Computed values

Task: estimate the HSE (25% exact exchange, 33% in cubic BN) defect energies in mass action result for diamond (C) containing 10^19.4 B atoms/cm³, synthesized in 10^−3 bar of hydrogen at 1700 °C and subsequently heat-treated at 575 °C (remark: hydrogen from H2 or its compound with the anion, whichever gives it the lower chemical potential; an upper limit).
Answer: log₁₀(compensating charge density/cm⁻³) 12

Task: estimate the HSE06 defect energies with mass action result for WS₂ grown in a hydrogen ambient (10^−3.5 bar, 800 °C, anion share 0.7) with Ta at a doping level of 10^19.25 cm⁻³ and given a post-growth anneal at 425 °C (remark: hydrogen from H2 or its compound with the anion, whichever gives it the lower chemical potential; an upper limit).
Answer: log₁₀(compensating charge density/cm⁻³) 12

Q: What does HSE (33% exact exchange) defect energies in mass action give for P-doped ZnTe (10^17.65 cm⁻³) grown at 750 °C with an anion share of 0.6 (remark: an upper limit)?
A: The log₁₀(compensating charge density/cm⁻³) is 12.

Task: estimate the HSE (25% exact exchange in Si, 33% in Ge) defect energies with mass action result for germanium–silicon with 5% silicon content, grown at 650 °C and doped with gallium to 10^20.11 atoms/cm³ (remark: an upper limit).
Answer: log₁₀(compensating charge density/cm⁻³) 12

Task: estimate the DFT code (r²SCAN) result for SnO grown in a hydrogen ambient (10^−2.5 bar, 295 °C, anion share 1) with Na at a doping level of 10^17.9 cm⁻³ and given a post-growth anneal at 275 °C (remark: hydrogen from H2 or its compound with the anion, whichever gives it the lower chemical potential; an upper limit).
Answer: log₁₀(compensating charge density/cm⁻³) 12

Q: What does VASP (PBEsol with hybrid band edges) give for GaAs grown in a hydrogen ambient (10^−1 bar, 580 °C, anion share 0.5) with Mg at a doping level of 10^16.85 cm⁻³ and given a post-growth anneal at 550 °C (remark: an upper limit)?
A: The log₁₀(compensating charge density/cm⁻³) is 12.

Q: What does VASP (PBEsol) give for 10^20 cm⁻³ Mg-doped CuAlO₂ from growth at 1100 °C, Cu share 1 and anion share 0.8?
A: The log₁₀(compensating charge density/cm⁻³) is 16.11 and the solute supersaturation Δμ is -0.920 eV.

Task: estimate the VASP (PBEsol) result for Nb-doped WSe₂ (10^20.7 cm⁻³) grown at 650 °C with an anion share of 0.3 (remark: an upper limit).
Answer: log₁₀(compensating charge density/cm⁻³) 12

Task: estimate the VASP (PBEsol with hybrid band edges) result for 10^15 cm⁻³ Zn-doped CuAlS₂ from growth at 350 °C, Cu share 0.86 and anion share 1.
Answer: log₁₀(compensating charge density/cm⁻³) 15.41 and solute supersaturation Δμ -0.769 eV

Q: What does VASP (PBEsol) give for Na-doped SnS (10^18.4 cm⁻³) grown at 350 °C with an anion share of 1 (remark: an upper limit)?
A: The log₁₀(compensating charge density/cm⁻³) is 12.

Task: estimate the HSE (25% exact exchange in Si, 33% in Ge) defect energies in mass action result for GeSi:Ga,Sn (35% Si, N_Ga = 10^20.12 cm⁻³, N_Sn = 10^20 cm⁻³, T_growth = 750 °C) (remark: an upper limit).
Answer: log₁₀(compensating charge density/cm⁻³) 12

Q: What does VASP (PBEsol) give for ZnO grown in a hydrogen ambient (10^0 bar, 800 °C, anion share 1) with Li at a doping level of 10^16 cm⁻³ and given a post-growth anneal at 800 °C (remark: hydrogen from H2 or its compound with the anion, whichever gives it the lower chemical potential; an upper limit)?
A: The log₁₀(compensating charge density/cm⁻³) is 12.

Task: estimate the VASP (PBEsol with hybrid band edges) result for a crystal of germanium grown at 1000 °C with gallium impurities at a density of 10^19 cm⁻³ (remark: an upper limit).
Answer: log₁₀(compensating charge density/cm⁻³) 12

Q: What does HSE (25% exact exchange in Si, 33% in Ge) defect energies with mass action give for silicon–germanium with 39% germanium content, grown at 650 °C and doped with gallium to 10^19.33 atoms/cm³ (remark: an upper limit)?
A: The log₁₀(compensating charge density/cm⁻³) is 12.

Q: What does our DFT code (r²SCAN) give for a crystal of silicon grown at 900 °C with gallium impurities at a density of 10^19.47 cm⁻³ (remark: an upper limit)?
A: The log₁₀(compensating charge density/cm⁻³) is 12.

Q: What does our DFT code (r²SCAN) give for a crystal of silicon grown at 1100 °C with aluminum impurities at a density of 10^19 cm⁻³ (remark: an upper limit)?
A: The log₁₀(compensating charge density/cm⁻³) is 12.